| crystal | space group | system | method | density of states within about 0.2 eV of the Fermi level [states/eV per atom] |
|---|---|---|---|---|
| Ba2Au5Ga | - | (100) film, about 10 Å thick (on the ordered crystal's own axes), with Cu for the outermost Au | r²SCAN | 0.369 |
| TiZrGe | I4/mmm, No. 139 | - | BLYP | 0.995 |
| SnMoTi | I4/mmm, No. 139 | - | HSE | 0.542 |
| Rb3O4F | I4/mmm | (100) surface, 10.1 Å film | LDA | 1.438 |